DFT results

PET-OMat-S (machine-learned potential) run on SrZn3Sb3 in #148, neutral Vac_Sr, vs. pure elements, 28 atoms/cell finished: E_form = 3.12 eV